Computed values

Si(001)-2x1:Cl, reaction GeH2(g) + Cl* → GeH2Cl* (insertion in a surface bond) at a surface Ge atom next to Ge, surface supercell of 2.36 nm² by r2SCAN+rVV10 => product-state bond length of the newly formed Ge–Ge bond 2.45 angstrom, Ge–Cl distance for the bond formed in the reaction, in the product 2.15 angstrom